First-principles data

When MnFe2CoNi8 in P4mm, tetragonal is calculated with PET-OMat-S (machine-learned potential), the enthalpy of formation is -0.09 eV/atom.
We ran PBE on ordered Cd0.5Hg0.5Te in P3m1, trigonal (at 2 GPa) (remark: without LO-TO splitting) and found that its highest-frequency Γ mode without LO–TO splitting is 151 cm⁻¹.
When 24R-SiC in R3m, rhombohedral (+1.5% uniaxial strain along [11-20], other dimensions held) is calculated with PBE, the calculated energy band gap is 1.62 eV. As measured, unstrained SiC (24R, R3m) has a band gap of 2.73 eV (indirect, exciton energy gap (exciton binding energy not added), low temperature, optical absorption and luminescence).
When ZnTe in F-43m (+1.2% biaxial strain in the (001) plane) is calculated with GW (G0W0 from PBEsol), the calculated energy band gap is 1.78 eV. Experimentally, unstrained ZnTe (sphalerite, F-43m) has a band gap of 2.25 eV (at Γ).
We ran PBEsol on AgCu5Pb2 in Amm2, orthorhombic (on the lattice of AgCu5Sn2) and found that its DOS near EF (about ±0.2 eV) is 0.268 states/eV per atom.
When Sr2ZrSnO6 in P4/m, tetragonal is calculated with PBE, the mean atomic volume is 14.0 Å3/atom.
We ran r²SCAN on Pb2HfTiO6 in P4/mmm, tetragonal (started as Pmmm) and found that its enthalpy of formation is -2.68 eV/atom.
When CoNi3Cu8 in Pm-3m, cubic (-1.2% biaxial strain in the (110) plane) is calculated with EAM (force field), the mean atomic volume is 14.2 Å3/atom.
When fluorite-type SnO2 is calculated with LAK, the enthalpy of formation is -1.70 eV/atom. In the lab, SnO2 (tetragonal, P42/mnm) shows a formation enthalpy of -581 kJ/mol (293 K).
When HfNbN2 in Imma is calculated with WC, the mean atomic volume is 11.1 Å3/atom.
We ran GW (G0W0 from PBE) on pyrite TiO2 and found that its calculated direct gap Eg,dir is 2.834 eV. As measured, TiO2 (anatase, I41/amd) has a smallest direct gap of 3.5 eV.
We ran PBE+D3(BJ) on Mg2AsCl in P3m1, trigonal (+1.2% biaxial strain in the (0001) plane) and found that its lowest optical phonon frequency at Γ (imaginary shown as negative) is 91.22 cm⁻¹.
When a nanosheet of CoCl2 (-0.75% uniaxial strain along a shortest lattice vector) is calculated with HSE03, the total magnetic moment per atom is 1.00 μ_B/atom.
We ran LDA on ordered SnS0.5Se1.5 in P3m1, trigonal (-1% biaxial strain in the (0001) plane) and found that its mean atomic volume is 23.5 Å3/atom.
We ran r²SCAN on L12 MnPt3 and found that its total magnetic moment per atom is 1.15 μ_B/atom. Experimentally, it has a saturation moment per atom of 1.01 μB (Cu3Au type, 0 K, ordered state).
We ran PBE+U on Na2LuCoF7 in Imma, orthorhombic and found that its maximum spin magnetic moment on a single atom is 2.780 μB.
We ran PBEsol on Cd2MgS3 in P3m1, trigonal (+3.6% biaxial strain in the (0001) plane) and found that its unit-cell edge length a is 4.234 Å, its lattice parameter c is 9.663 Å, its theoretical density is 3.823 g/cc, its nearest-neighbor distance averaged over all atoms is 2.507 Å, its shortest bond length from Cd to its first coordination sphere is 2.538 Å and its distance from Cd to its farthest first-shell neighbor is 2.559 Å.
When HfNb2CN2 in I4mm, tetragonal is calculated with PBE (remark: doubtful), the intraband plasma energy for polarisation parallel to the c axis is 1.786 eV and the out-of-plane (c-axis) ρλ product is 106.5 10⁻¹⁶ Ω m².
We ran MACE-MPA-0 (machine-learned potential) on Sn3N4 in I-43d, cubic and found that its mean atomic volume is 15.5 Å3/atom.
We ran PBE on Na2H4NiSe2O10 in P-1, triclinic (+1% biaxial strain in the (100) plane) and found that its total magnetic moment per atom is 0.11 μ_B/atom.
We ran HSE06 on NaBiHf2O6 in P4mm, tetragonal and found that its calculated energy band gap is 4.11 eV.
When rutile NbO2 is calculated with PBEsol, the DOS at the Fermi level is 0.516 states/eV per atom.
We ran PBEsol on YScIn2N4 in Cm, monoclinic (+1.5% shear strain between [001] and [010]) and found that its calculated energy band gap is 1.23 eV.
When a nanosheet of Mg2SiSe6S (-1.5% biaxial strain in its plane) is calculated with HSE06 (remark: doubtful: the cells may differ in a second way, such as a distortion that only some of them made, so their differences needn't come from the stated change), the EA is 4.75 eV.
When a nanosheet of PbTe (on the lattice of SnTe) is calculated with SevenNet-l3i5 (machine-learned potential) (remark: without LO-TO splitting), the highest-frequency Γ mode without LO–TO splitting is 115 cm⁻¹.
We ran LDA on L12 TiZn3 in Pm-3m, cubic and found that its DOS near EF (about ±0.2 eV) is 0.774 states/eV per atom and its mean magnitude of the group velocity on the Fermi surface is 3.620 10⁵ m/s.
We ran PBEsol on Mg5ZnO6 in C2/m, monoclinic (-2.4% uniaxial strain along [100]) and found that its unit-cell edge length a is 12.69 Å, its cell parameter along the b axis is 3.007 Å, its lattice parameter c is 6.000 Å, its theoretical density is 4.212 g/cc, its nearest-neighbor distance averaged over all atoms is 2.057 Å and its shortest bond length from Zn to its first coordination sphere is 2.077 Å.
When cuprite Cu2O (+1.6% biaxial strain in the (110) plane) is calculated with rigid-ion Morse (force field), the ΔE vs. the undeformed cell is 1.542 meV/atom and the direction-averaged in-plane stress σip (positive for tension) is 1.226 GPa.
We ran PET-MAD-S 1.6 (machine-learned potential) on Hf4Zr3C3N4 in I4mm and found that its lowest optical phonon frequency at Γ (imaginary shown as negative) is 64.91 cm⁻¹.
When Pb3S2Te in I4/mmm, tetragonal is calculated with r²SCAN+rVV10, the mean atomic volume is 29.1 Å3/atom.
When NaAuC2N2 in R-3, rhombohedral (+1% biaxial strain in the (0001) plane) is calculated with r²SCAN (remark: doubtful), the mh* (harmonic average over directions) is 0.459 m0.
When TiMoS2Se2 in P3m1, trigonal (-1% uniaxial strain along [1-100]) is calculated with PBE+D3(BJ), the avg. transverse strain εT is 0.235 %.